Simulation summary

crystal	space group	case	functional	result	experiment
GaCuSiTe4	I-4	-	r²SCAN+rVV10	crystal density 5.62 g/cc; energy relative to the most stable decomposition products -2 meV atom⁻¹; cohesive energy (E_coh) 3.36 eV/atom	GaCuSiTe4 (tetragonal): density 5.32 g/cm³ (experimental density)
Cd7Zn2(OH)Se2S6Cl	P21/m	(001) surface	HSE06, as a correction to r²SCAN+rVV10	HSE06 E_vac − E_VBM at the most stable surface 7.40 eV	-